Si, B_Si-Si_i associate, charge 0, spin 1/2, about Cs symmetry, nucleus: Si with 1 B at 1.98 Å and 3 Si at 2.36 to 2.53 Å, part of the defect, 1.98 Å from the atom with the most spin | DD-PBE0 on HSE06 geometries (remark: this charge is never the stable one; the isotropic part lacks core polarization) | A_iso(²⁹Si): -26.0 MHz | ²⁹Si dipolar hyperfine coupling T (A∥ = a_iso + 2T): -10.2 MHz